formula & case & theory & remark & gas-phase electronic contribution to the activation free energy at 25 °C [kJ/mol] & implicit solvation contribution to the free energy barrier at 25 °C [kJ/mol] & zero-point correction to the Gibbs free energy barrier at 25 °C [kJ/mol] & thermal enthalpy component of the free energy barrier at 25 °C [kJ/mol] & entropic barrier −TΔS‡ at 25 °C [kJ/mol] \\
\hline
the aqueous cleavage of the Si-O bond of SiF3-OH by acid hydrolysis with H3O⁺ & 3 further explicit waters, etchant at 1 mol/L, associative path & ωB97M-V/SMD//B3LYP-D4 & this method missed its lab check; probably too high, as the hydronium must stay beside the bond & 128.1 & -132.5 & 13.8 & -8.9 & 69.8 \\